First-principles data

With GGA-PBEsol, we obtain for La₃Zn₄Si₂ in P6̄2m, hexagonal (constrained to the Sc₃Zn₄Si₂ lattice) a C33 of 294.2 GPa, a C44 of 116.9 GPa, a Hill-averaged Poisson ratio of 0.353, a longitudinal acoustic velocity (polycrystalline average) of 5.534 km s⁻¹, an aggregate shear-wave velocity V_S of 2.636 km s⁻¹ and a Debye temperature Θ_D from the average sound velocity of 350.0 K. Calculations on CsCdInCl₆ in P312, trigonal with optPBE-vdW yield a C33 of 16.07 GPa, a C44 of 7.87 GPa, a Hill-averaged Poisson ratio of 0.348, a longitudinal acoustic velocity (polycrystalline average) of 2.861 km s⁻¹, an aggregate shear-wave velocity V_S of 1.383 km s⁻¹ and a Debye temperature Θ_D from the average sound velocity of 142.9 K.